Calculated properties

When monoclinic Ag2Au3Ga in C2/c, No. 15 is calculated with DFT-r2SCAN, the formation enthalpy is -0.10 eV atom⁻¹. When rhombohedral Cu3Si2 in R-3m, No. 166 is calculated with phonons alone in r²SCAN, at 300 K, the electron mean free path λ at room temperature (r2SCAN, with any SOC correction) is 10.6 nm and the intrinsic (phonon-limited) resistivity ρ at room temperature is 10.26 uOhm cm. We ran HSE06 with spin-orbit coupling where it matters, at 300 K on tetragonal BeIn2GeN4 in I-4, No. 82 and found that its density of states effective mass of holes calculated with the HSE06 hybrid functional is 0.96 mₑ. When Pt2TeSe in P42212 is calculated with DFT-HSE06, the calculated minimum direct band gap is 0.98 eV and the density is 11.31 g/cm3. We ran a thermal average over PBEsol's bands (fitted to HSE06's, with spin-orbit coupling) on cubic thorium(IV) phosphide in I-43d, No. 220 (carriers: electrons) and found that its electron conductivity effective mass (HSE06) is 0.316 mₑ. We ran r²SCAN+U on the (11-23) rhombohedral iron trifluoride surface in R-3c, No. 167 and found that its specific surface energy is 0.78 J/m^2. We ran DFT-r2SCAN on monoclinic Be2GeSiP4 in Pc, No. 7 and found that its formation enthalpy is -0.40 eV atom⁻¹. When trigonal K2SnNb3O9 in P3m1, No. 156 is calculated with DFT-r2SCAN, the magnetization M is 0.00 μ_B/atom. We ran r²SCAN+rVV10 on the (31-40) hexagonal Ba3MgTe2S3 surface in P6_3/m, No. 176 and found that its specific surface energy is 0.46 J/m^2. We ran r²SCAN+rVV10 on rhombohedral Ba6CoSc2Ta3O18 in R-3m, No. 166 and found that its atomic volume is 14.0 A^3/atom. When cubic MnFeCo2 in Fm-3m, No. 225 is calculated with DFT-r2SCAN, the maximum on-site magnetic moment is 3.14 μ_B, the Js is 2.31 T, the abs((N_↑ − N_↓)/(N_↑ + N_↓)) at EF is 28 % and the FM stabilisation energy against the most favourable competing order is 258 meV per magnetic atom. We ran r²SCAN+rVV10 on rhombohedral Ga7GeAs3S4 in R3m, No. 160 and found that its magnetization M is 0.00 μ_B/atom.